Computed values

unfunctionalized (10-10) face of ZnO in the wurtzite structure, surface Zn atom (bonded to 3 O, and to O of the adsorbate; level with the adsorbate-free surface's top heavy atom) beside intact adsorbed MoO2Cl2, at a coverage of 0.75/nm² / PBEsol ΔSCF on r2SCAN+rVV10 geometries (remark: its lab check passed, but had no case like this; partly dissociated, with a bond stretched by over 18%; its calibration, in a metal, may not carry over; at best metastable, as a reacted form is lower) / Zn 2p3/2 binding energy (referenced to the vacuum level of the adsorbate-free surface, calibrated to one measured line) 1026.25 eV